First-principles data

At the r²SCAN on HSE06 geometries level, interstitial Ta in alpha-Al2O3 (space group R-3c) (charge 0, spin 1/2, about C1 symmetry, nucleus: Al with 6 O at 1.83 to 2.05 Å, 2.96 Å from the atom with the most spin) (remark: the isotropic part lacks core polarization) shows an isotropic ²⁷Al hyperfine coupling a of 19.8 MHz and an axial ²⁷Al hyperfine coupling b (A∥ = a + 2b) of 0.54 MHz.